| Compound | Space group | Functional | Remark | Formation energy from the elements [eV per atom] |
|---|---|---|---|---|
| orthorhombic TaNbNiAl5 | Pmm2 | SCAN | doubtful: it includes the strain energy of another functional's geometry | -0.35 |